DFT results

## amorphous In-Ga-Zn-O (In:Ga:Zn = 1:3:2), Ga atom (bonded to 4 O; 3.78 Å from the defect) at an O vacancy holding one H (charge +1; as H on metal; the missing O was bonded to 1 In, 1 Ga and 1 Zn; nearest metals Zn at 1.8 Å, In at 2.2 Å, Ga at 2.7 Å, Zn at 3.3 Å and Zn at 3.7 Å)
r2SCAN results
remark: not checked against measurements; a learned potential made the glass; without the cell's charged background, about 0.2 eV higher per unit of positive charge; with the core hole its sign may differ
initial-state Ga 1s core-level shift (CLS) from the mean Ga binding energy in the defect-free film: 0.42 eV
Ga 1s binding energy shift in the initial-state approximation, relative to the same atom without the defect: 0.09 eV

## NbIr (Pmma), r2SCAN structure, axes b < c < a
r²SCAN + Boltzmann transport with a constant mean free path results
remark: this method missed its lab check
1/(e·abs(mean R_H)) at 295 K: 7.54 ×10²² cm⁻³
μ_Hall/ℓ (T = 295 K, MFP ℓ in nm): 0.995 cm²/(V s)

## amorphous In-Ga-Zn oxide (In:Ga:Zn = 1:1:2), In atom (bonded to 5 O; to 6 O without the defect; 2.12 Å from the defect) at an O vacancy (charge 0; the missing O was bonded to 1 In, 1 Ga and 2 Zn; nearest metals Zn at 1.6 Å, Zn at 1.7 Å, In at 2.1 Å, Ga at 2.9 Å and Ga at 3.7 Å)
LAK on r²SCAN geometries results
remark: such values missed their lab check, which had only other elements; a learned potential made the glass; includes a lasting rearrangement of the glass
indium-115 quadrupolar coupling C_Q: -327 MHz

## alpha-quartz silicon(IV) oxide (P3₂21), C dopant on a Si site paired with an O interstitial, charge +1, spin 1/2, about C1 symmetry, nucleus: O with 1 O at 1.33 Å and 1 Si at 1.71 Å, 1.33 Å from the atom with the most spin
r²SCAN on HSE06 geometries results
remark: in a test radical the isotropic part was over 25% off the all-electron value
isotropic part of the ¹⁷O hyperfine tensor: -39.4 MHz
A_dip(¹⁷O) (A∥ = A_iso + 2A_dip): -49.7 MHz

## gas-phase ion-pair formation e⁻ + MoCp2Br2 → MoCp2Br⁺ + Br⁻ + e⁻
ωB97M-V//ωB97X-D3(BJ) results
remark: not checked against measurements; a ground state's spin is unsure
0 K thermochemical limit for the reaction: 5.36 eV

## amorphous Al2O3 with 7.2 F per nm², MoF6 adsorbed, 1.11 nm² cell
r²SCAN+rVV10 results
remark: not checked against measurements; a lower, reacted state exists; includes a rearrangement of the surface; one patch of a glass that a learned potential made; the slab has a lower form
E_ads of the molecule (negative = bound): -2.21 eV

## gas-phase ligand exchange between RuOF₄ and SiH₃N(CH₃)₂ to form RuO(N(CH₃)₂)F₃ and SiH₃F
ωB97M-V//ωB97X-D3(BJ) results
Eckart-barrier tunneling enhancement factor at the highest saddle point at 100 °C: 1
Eckart-barrier tunneling enhancement factor at the highest saddle point at 200 °C: 1
Eckart-barrier tunneling enhancement factor at the highest saddle point at 300 °C: 1
Eckart-barrier tunneling enhancement factor at the highest saddle point at 400 °C: 1

## a-InGaZnO₄ at a low density of 5.24 g/cm³, Ga atom (bonded to 4 O; 3.68 Å from the defect) at an O vacancy holding one H (charge -1; as H on metal; the missing O was bonded to 1 In, 1 Ga and 1 Zn; nearest metals Zn at 1.6 Å, Ga at 2.1 Å, In at 2.7 Å, In at 3.6 Å and In at 3.7 Å)
LAK on r²SCAN geometries results
remark: such values missed their lab check; a learned potential made the glass; metals trap two of the electrons, and in HSE06 such forms are almost never as stable as charge +1; includes a lasting rearrangement of the glass
⁷¹Ga NMR quadrupolar coupling parameter C_Q: 13.6 MHz

## electron-induced loss of a singly charged chlorine cation from gas-phase GaClBr leaving neutral GaBr and 2 free electrons
r²SCAN-D4//ωB97X-D3(BJ) results
remark: not checked against measurements
0 K thermochemical limit for the reaction: 15.32 eV

## isolated slab with 8 metal-atom layers built from bulk P42/nmc HfO₂ in the (110) orientation, indexed using lattice constants 3.6 × 3.6 × 5.2 Å, uncoated, variable-cell relaxation in plane, as-cut area basis
HSE06 on r²SCAN+rVV10 geometries results
remark: not checked against measurements; the k-mesh can miss a band edge
VBM depth below the mean vacuum level of the two faces: 8.44 eV
electron affinity E_vac − E_C (avg. of both sides): 3.11 eV
calculated electronic band gap (counting any surface states): 5.33 eV

## pristine Ru(0001), tricarbonyl(trimethylenemethane)ruthenium adsorbed on a full inhibitor layer of iodoethane (bound by EtI → C2H4* + I* + ½ H2; 2.5 per nm²), A = 1.57 nm² per cell
transition-state theory on r²SCAN+rVV10 results
remark: not checked against measurements; with estimated vibrations
E_a(molecular desorption, 250 °C) in the Arrhenius rate law: 0.57 eV
log10 of the prefactor of molecular desorption in s⁻¹ at 250 °C: 17.6
log10 of the first-order rate constant for molecular desorption in s⁻¹ at 150 °C: 10.7
log10 of the first-order rate constant for molecular desorption in s⁻¹ at 250 °C: 12.1
log10 of the first-order rate constant for molecular desorption in s⁻¹ at 350 °C: 12.9

## clean copper (111) surface, ordered monolayer of the alcohol C18H38O (R-OH → RO* + ½ H2, R = octadecyl)
rev-vdW-DF2 results
remark: this kind of calculation missed its lab check
optimal packing density among 3.64, 4.55 and 5.21 (lowest energy per molecule): 4.55 molecules/nm²